NiRhF$_{6}$ (space group R$\bar{3}$), +2.4% biaxial strain in the (0001) plane by r²SCAN → ε$_{⊥}$ (normal to the (0001) plane) -1.752 %
Ti3C2Ge (space group P63/mmc), +0.8% biaxial strain in the (0001) plane by r²SCAN → ε$_{⊥}$ (normal to the (0001) plane) -0.432 %
Zn$_{2}$SeTe (space group R3m), +1% biaxial strain in the (0001) plane by r²SCAN → ε$_{⊥}$ (normal to the (0001) plane) -0.565 %
NiMoO$_{3}$ (space group R$\bar{3}$), -1% biaxial strain in the (0001) plane by r²SCAN → ε$_{⊥}$ (normal to the (0001) plane) 0.904 %
Y$_{2}$Ni$_{2}$Te (space group P$\bar{6}$m2), +2% biaxial strain in the (0001) plane by r²SCAN → ε$_{⊥}$ (normal to the (0001) plane) -1.855 %
HfZr$_{2}$C$_{3}$ (space group P3m1), -1.6% biaxial strain in the (0001) plane by HSE06 → ε$_{⊥}$ (normal to the (0001) plane) 1.455 %
InGaN$_{2}$ (space group R3m), -1% biaxial strain in the (0001) plane by r²SCAN → ε$_{⊥}$ (normal to the (0001) plane) 0.541 %
Mg$_{3}$Zr$_{2}$ (space group R$\bar{3}$m), +1% biaxial strain in the (0001) plane by r²SCAN → ε$_{⊥}$ (normal to the (0001) plane) -0.355 %
In5AlAs2Sb4 (space group P3m1), -2% biaxial strain in the (0001) plane by r²SCAN → ε$_{⊥}$ (normal to the (0001) plane) 1.174 %
PdAuIn2 (space group P-3m1), +3% biaxial strain in the (0001) plane by r²SCAN → ε$_{⊥}$ (normal to the (0001) plane) -1.828 %
Fe$_{2}$CoIr$_{6}$ (space group P$\bar{3}$1m), +3% biaxial strain in the (0001) plane by PBEsol → ε$_{⊥}$ (normal to the (0001) plane) -1.530 %
In$_{2}$Ga$_{2}$STe$_{3}$ (space group P3m1), -3% biaxial strain in the (0001) plane by r²SCAN+D3(BJ) → ε$_{⊥}$ (normal to the (0001) plane) 1.784 %
HfZrSe$_{2}$Te$_{2}$ (space group P$\bar{3}$m1), +0.5% biaxial strain in the (0001) plane by r²SCAN+D3(BJ) → ε$_{⊥}$ (normal to the (0001) plane) -0.243 %
Ga2BP3 (space group P3m1), -0.75% biaxial strain in the (0001) plane by r²SCAN → ε$_{⊥}$ (normal to the (0001) plane) 0.271 %
SrCdAsI (space group R$\bar{3}$m), +1% biaxial strain in the (0001) plane by r²SCAN+D3(BJ) → ε$_{⊥}$ (normal to the (0001) plane) -0.692 %
In$_{5}$Al$_{2}$P$_{4}$As$_{3}$ (space group R3m), +1.6% biaxial strain in the (0001) plane by HSE06 → ε$_{⊥}$ (normal to the (0001) plane) -0.855 %
NaGeO$_{6}$I (space group P312), -2% biaxial strain in the (0001) plane by HSE06 → ε$_{⊥}$ (normal to the (0001) plane) 1.339 %
α-quartz germanium oxide, +1.5% biaxial strain in the (0001) plane by r²SCAN → ε$_{⊥}$ (normal to the (0001) plane) -0.691 %
PbCdSnS$_{3}$ (space group P3m1), -1.5% biaxial strain in the (0001) plane by HSE06 → ε$_{⊥}$ (normal to the (0001) plane) 1.522 %
BeCd$_{2}$Te$_{3}$ (space group P3m1), +2.4% biaxial strain in the (0001) plane by r²SCAN → ε$_{⊥}$ (normal to the (0001) plane) -1.565 %
CdMgSSe (space group R3m), -1.5% biaxial strain in the (0001) plane by r²SCAN → ε$_{⊥}$ (normal to the (0001) plane) 1.245 %
NiB$_{4}$ (space group R$\bar{3}$m), -2% biaxial strain in the (0001) plane by r²SCAN → ε$_{⊥}$ (normal to the (0001) plane) 1.375 %
ordered In0.25Ga0.25Al0.5N (space group R-3m, #166), +1% biaxial strain in the (0001) plane by r²SCAN → ε$_{⊥}$ (normal to the (0001) plane) -0.298 %
Cd$_{4}$ZnS$_{4}$Se (space group R3m), +3.6% biaxial strain in the (0001) plane by r²SCAN → ε$_{⊥}$ (normal to the (0001) plane) -2.942 %
WMo$_{2}$Se$_{2}$Te$_{4}$ (space group P$\bar{6}$m2), -3% biaxial strain in the (0001) plane by r²SCAN+rVV10 → ε$_{⊥}$ (normal to the (0001) plane) 1.274 %
Cd$_{5}$Hg$_{3}$S$_{8}$ (space group P3m1), -2% biaxial strain in the (0001) plane by HSE06 → ε$_{⊥}$ (normal to the (0001) plane) 1.785 %
Ge5SnS5Te (space group P3m1), -2.4% biaxial strain in the (0001) plane by rVV10 → ε$_{⊥}$ (normal to the (0001) plane) 3.530 %
Mg2SiO4 (space group P-3m1), +0.5% biaxial strain in the (0001) plane by r²SCAN → ε$_{⊥}$ (normal to the (0001) plane) -0.181 %
Sr$_{2}$TeI$_{2}$ (space group P$\bar{3}$m1), +2% biaxial strain in the (0001) plane by HSE06+D3 → ε$_{⊥}$ (normal to the (0001) plane) -1.976 %
CdSn2Se2Te (space group P3m1), -1.5% biaxial strain in the (0001) plane by r²SCAN → ε$_{⊥}$ (normal to the (0001) plane) 1.953 %
Al$_{5}$P$_{3}$As$_{2}$ (space group R3m), -2.4% biaxial strain in the (0001) plane by r²SCAN → ε$_{⊥}$ (normal to the (0001) plane) 1.237 %
In$_{3}$AlSe$_{6}$ (space group R3), -0.75% biaxial strain in the (0001) plane by r²SCAN → ε$_{⊥}$ (normal to the (0001) plane) 0.599 %